Computed values

Q: What does r2SCAN+rVV10 give for TlInSnBr4 [Cmcm]?
A: The mean Bader basin volume (Tl) is 36.1 Å³, the mean Bader basin volume (In) is 36.1 Å³, the mean Bader basin volume (Sn) is 21.4 Å³ and the mean Bader basin volume (Br) is 40.4 Å³.

Q: What does r2SCAN give for YRuRhGe2 [I-4m2]?
A: The volume is 17.5 Å³/atom.

Task: estimate the r2SCAN+rVV10 result for CsNaSnBr6 [P312].
Answer: quadrupole coupling size (Na) 0.658 MHz, highest NQR line (Na) 0.329 MHz, field gradient Vzz (Sn) -0.45 ×10²¹ V/m², field gradient's asymmetry (Sn) 0.00, field gradient Vzz (Br) 38.8 ×10²¹ V/m² and field gradient's asymmetry (Br) 0.14

Task: estimate the r2SCAN result for YPdZnGa2 [I-4m2].
Answer: absorption of a small sphere in water (400 to 700 nm) 26 μm²/μm³ and absorption of a small sphere in water (700 to 1350 nm) 5.1 μm²/μm³

Task: estimate the r2SCAN shifted to the HSE06 gap result for wurtsalt ZnZrN2 [P3m1].
Answer: refractive index at 589 nm (across c) 2.89 and refractive index at 589 nm (along c) 2.67

Q: What does r2SCAN shifted to the HSE06 gap give for La4O4Se2S [Amm2]?
A: The refractive index at 589 nm (along a) is 3.56, the refractive index at 589 nm (along b) is 2.34 and the refractive index at 589 nm (along c) is 2.28.

Q: What does r2SCAN+rVV10 give for CH5FO4PSc [P212121]?
A: The electron effective mass is 7.10 m_e.

Q: What does r2SCAN give for Ta2Nb5Ni6 [R-3m]?
A: The colour CIELAB (L*) is 81, the colour CIELAB (a*) is -1, the colour CIELAB (b*) is 0.00 and the colour CIELAB (C*) is 1.